Task: estimate the transition-state theory on rev-vdW-DF2 with r²SCAN+rVV10's prefactor result for a single Ti adatom on monolayer WSe2 under 3% of biaxial tension (remark: the same calculation in r2SCAN+rVV10 missed its lab check on barriers; a closer site of lower spin may have been missed).
Answer: hopping rate per path in the easiest direction at 25 °C 23000 s⁻¹, hopping rate per path in the easiest direction at 100 °C 1.3e+06 s⁻¹, hopping rate per path in the easiest direction at 250 °C 1.3e+08 s⁻¹ and hopping rate per path in the easiest direction at 400 °C 1.6e+09 s⁻¹

Q: What does r²SCAN give for silicon incorporated on the oxygen sublattice in cubic lanthanum sesquioxide (remark: this charge state isn't settled)?
A: The Q_Bader(Si), q = +6 is 3.28 e, the Q_Bader(Si), q = +5 is 3.28 e, the Q_Bader(Si), q = +4 is 1.88 e, the Q_Bader(Si), q = +3 is 1.86 e, the Q_Bader(Si), q = 0 is -0.66 e and the Q_Bader(Si), q = -2 is -1.69 e.

Task: estimate the r²SCAN on HSE06 geometries result for germanium incorporated on the aluminum sublattice neighboring hafnium incorporated on the aluminum sublattice in aluminium nitride (AlN) (charge -1, spin 1/2, about Cs symmetry, nucleus: Al with 4 N at 1.86 to 1.90 Å, 3.33 Å from the atom with the most spin, mean of 2 alike) (remark: the sign means little, as η is near 1).
Answer: e²qQ/h of ²⁷Al 1.89 MHz

Task: estimate the r²SCAN on r²SCAN+rVV10 geometries result for a surface Ni atom (bonded to 4 Si, and to N of the adsorbate; 0.2 Å above the adsorbate-free surface's top heavy atom; one of 2 alike) beside intact adsorbed Sn(NMe2)4 on bare (010) surface of NiSi (space group Pnma, b < a and b < c) (coverage 0.44 per nm²) (remark: the thin slab distorts; the surface is metastable, as it has a lower form; at best metastable, as a reacted form is lower).
Answer: ground-state Bader charge of Ni -0.28 e and Ni Bader charge (core-hole state, incl. hole charge) 0.04 e

Task: estimate the PBEsol on HSE06 geometries result for boron incorporated on the carbon sublattice neighboring phosphorus incorporated on the carbon sublattice in 4H-carborundum in P63mc, no. 186 (4H polytype, charge +1, spin 1/2, on the quasi-cubic site of C and the quasi-cubic site of C, about C1 symmetry, nucleus: Si with 3 C at 1.87 to 1.88 Å and 1 B at 2.01 Å, 2.01 Å from the atom with the most spin).
Answer: N↑ − N↓ in the atom's Voronoi cell 0.083 electrons

Q: What does PW6B95-D3(BJ)//ωB97X-D3(BJ) give for the gas-phase protolysis Rh(EtCp)(CO)2 + CH3CH2OH → Rh(CH3CH2O)(CO)2 + EtCpH (EtCpH: 1-ethylcyclopentadiene) (remark: the same calculation in ωB97M-V missed its lab check on transition metals' reaction enthalpies)?
A: The H(products) − H(reactants) at 298 K is 152.4 kJ/mol.

Q: What does LAK on r²SCAN geometries give for InAlP2 (space group P-4m2) in which Ge replaces 3.12% of the In atoms (3.4×10²⁰ cm⁻³) (ordered alloy, periodic array of neutral dopants, at the undoped r2SCAN lattice, no spin-orbit coupling) (remark: not checked against measurements)?
A: The total magnetization per dopant atom is 0.96 μB, the magnetisation projected onto the Ge atom is 0.19 μB and the magnetic moment on the nearest neighbors of Ge is 0.28 μB.

Task: estimate the HSE06 result for an O vacancy with added 2 H near the interface of amorphous La2O3 on amorphous SiO2 (1.6 Å into the amorphous SiO2 from interface 1) (remark: one site in one model; a metastable level; the passivant doesn't stay bonded at the defect; its depth differs with its charge; this method missed its lab check).
Answer: Et − Ev (+2/+1), a-La2O3 4.53 eV

Task: estimate the harmonic transition-state theory on r²SCAN+rVV10//rev-vdW-DF2 result for the reaction RuCl2(CO)3* → RuCl(CO)3* + Cl* on Ru(0001) (remark: the same calculation in rev-vdW-DF2 missed its lab check on barriers; a ligand is bound by another atom than usual; it probably has a faster way to split; further bonds break past the saddle).
Answer: log10 kb (s⁻¹ per site, unit coverages) at 300 °C 4.5

Task: estimate the HSE06 ΔSCF on r²SCAN geometries result for a Zn atom (neighbours O at 1.95, 2.04, 2.05, 2.11 and 2.45 Å; H at 1.97 Å; nearest metal Zn at 2.72 Å; 1.97 Å from the defect) at interstitial H (charge -1; as H on metal; nearest metals Zn at 2.0 Å, In at 2.0 Å, Zn at 2.0 Å, Zn at 2.3 Å and Zn at 3.1 Å) in amorphous In-Zn mixed oxide with a molar In-to-Zn ratio of 2:1 (remark: not checked against measurements; a learned potential made the glass; it may ionize in a larger cell; usually not the lowest form at this charge; without the cell's charged background, about 0.2 eV higher per unit of positive charge).
Answer: Zn 2p core-level binding energy shift relative to the Zn average in the defect-free film -0.27 eV

Task: estimate the r²SCAN on HSE06 geometries result for fluorine incorporated on the oxygen sublattice neighboring nitrogen incorporated on the oxygen sublattice in argutite (germanium(IV) oxide) (charge +1, spin 1/2, about C2v symmetry).
Answer: spin population summed over all F atoms 0.00 electrons, spin population summed over all Ge atoms -0.03 electrons, spin population summed over all N atoms 0.87 electrons and spin population summed over all O atoms 0.16 electrons

Q: What does PBEsol give for C-doped monoclinic ZrO2 (P21/c) with C on 3.12% of anion sites and charge-compensating vacancies on 3.12% of O sites (stress-free, Zr32C2O60 cell)?
A: The average clamped static dielectric constant is 20.6, the ε_min^S (static, smallest principal value) is 18.3, the intermediate principal static dielectric constant at constant strain is 21.6 and the maximum principal value of the clamped static dielectric tensor (constant strain) is 21.9.

Q: What does DD-PBE0 on HSE06 geometries give for cadmium incorporated on the gallium sublattice neighboring a nitrogen vacancy in gallium mononitride (GaN) (charge +1, spin 1/2, about Cs symmetry, nucleus: Ga with 3 N at 1.89 Å, 3.24 Å from the atom with the most spin) (remark: this charge is never the stable one; the isotropic part lacks core polarization)?
A: The ⁶⁹Ga isotropic hyperfine coupling is -22.1 MHz and the ⁶⁹Ga anisotropic hyperfine parameter b (A∥ = a + 2b) is 19.3 MHz.

Task: estimate the harmonic transition-state theory on rev-vdW-DF2 result for CH3CHCH* dissociation to CH2CHCH* + H* at the (100) surface of rhodium (remark: this method missed its lab check on barriers).
Answer: log10(kf/s⁻¹) at 200 °C 10.6, log10(kf/s⁻¹) at 300 °C 11.0, log10(kf/s⁻¹) at 400 °C 11.2 and log10 kb (s⁻¹ per site, unit coverages) at 300 °C 7.2

Q: What does BEEF-vdW on rev-vdW-DF2 geometries give for an ordered monolayer of the phosphonic acid C8H19O3P (R-PO(OH)2 → RPO3* + H2, R = octyl) on clean silver (111) surface (remark: this kind of calculation missed its lab check)?
A: The surface coverage that minimizes the energy per molecule (out of 3.47, 3.97 and 4.63) is 3.47 molecules/nm².

Task: estimate the RPBE//r²SCAN+rVV10 result for the reaction HfCl* + F* + HCl(g) → HfCl2* + HF(g) at a top Hf atom (originally bonded to 6 F; already out on the surface, 6.3 Å from its lattice site) on fluorinated monoclinic HfO2(-111), with 18.3 F per nm² (in a rebuilt form of the surface, 1.31 nm² cell) (remark: not checked against measurements; the surface has many rebuilt forms, and lower ones may exist; the surface is metastable, as it has a lower form).
Answer: ΔE_uptake of the ligand 0.32 eV